Ti_Mo–H_ad complex in free-standing monolayer 2H-MoSe2 by HSE06 (remark: the same atoms are lower as another defect; not checked against measurements) → binding energy for neutral defects (positive = bound) 1.30 eV
Cl on S's site beside Cl on S's site in the same plane in free-standing monolayer 2H-WS2 by rev-vdW-DF2 (remark: not checked against measurements) → binding energy for neutral defects (positive = bound) 0.45 eV
Ta_Mo-V_S defect pair in a free-standing 2H-MoS2 monolayer by HSE06 (remark: not checked against measurements) → binding energy for neutral defects (positive = bound) 0.23 eV
Cl_Se–V_Se complex with the vacancy across the layer in free-standing monolayer 2H-WSe2 by r²SCAN+rVV10 (remark: not checked against measurements) → binding energy for neutral defects (positive = bound) 0.72 eV